When Ba₂Zn₁₅Al₂ (R3̄m) is calculated with r2SCAN, the hyperbolic window width is 0.00 eV and the average interband contribution to Im(ε) in the 800–2500 nm range is 66.